r²SCAN run on V3Sn (Pm-3n), (111) surface plane finished: surface formation energy = 2.12 J m⁻²
r²SCAN run on SrCaScRuO6 (P21), (010) surface plane finished: surface formation energy = 1.45 J m⁻²
r2SCAN+rVV10 run on ZnGe3Sb2 (Pmma), (001) surface plane finished: surface formation energy = 0.68 J m⁻²
r²SCAN run on CoPd5Si2 (P-1), (01-1) surface finished: surface formation energy = 1.51 J m⁻²
r²SCAN run on Ba3SrLa4V8O24 (P4/mmm), (001) surface (remark: may be polar) finished: surface formation energy = 1.17 J m⁻²
GGA-PBEsol run on CoNi6Ga (P-6m2), (10-10) surface finished: surface formation energy = 2.25 J m⁻²
r2SCAN+U run on SrGdMnCrO6 (P21), (001) surface plane (remark: may be polar) finished: surface formation energy = 1.31 J m⁻²
r²SCAN run on Li3LaAs2 (P63mc), (10-10) surface plane finished: surface formation energy = 0.65 J m⁻²